DFT results

IrS2 (Pnma) by r2SCAN => electrons per atom (filled shells, Ir 5d) 7.5, band centre from the valence band top (filled shells, Ir 5d) -3.65 eV, electrons per atom (filled shells, S 3p) 4.3, band centre from the valence band top (filled shells, S 3p) -4.72 eV
TiCuAl2 (P4/mmm) by r2SCAN => mean interband ε2 from 800 to 2500 nm 22
Tb2ZrS5 (Pnma) by r2SCAN => energy of formation -2.20 eV/atom
NaHoSe2 (R-3m) by GW (G0W0 from r²SCAN) (remark: 4f levels left out) => calculated least direct gap 4.44 eV, quasiparticle weight at valence top 0.79, quasiparticle weight at conduction bottom 0.81
CaGe (Cmcm) by r2SCAN => reflectance (450 nm) 48 %, reflectance (550 nm) 43 %, reflectance (633 nm) 40 %, reflectance (650 nm) 39 %
Cs2NaRh3F12 (R-3m) by r2SCAN => energy above hull 8 meV/atom, cohesive energy 3.91 eV/atom, density 4.63 g/cm³
Sr3CuPtO6 (C2/c) by r2SCAN => mean spins with what they induce (Cu) 1 μB
C10H7N3 (P-1) by r²SCAN+rVV10 => mean Bader basin volume (C) 9.5 Å³, mean Bader basin volume (H) 6.2 Å³, mean Bader basin volume (N) 18.2 Å³